First-principles data

CCSD(T)//ωB97X-D3(BJ) gives vapor-phase H2NCH2CH2NH2 splitting into neutral NH2CH2CH2 and NH2 fragments (parent molecule: ethylenediamine) (remark: not checked against measurements) a bond dissociation energy at 0 K of 3.64 eV. PBE0-D3(BJ)//ωB97X-D3(BJ) gives cleavage of the SbOF2–F bond in gas-phase SbOF3 (remark: not checked against measurements) a bond dissociation energy at 0 K of 3.46 eV.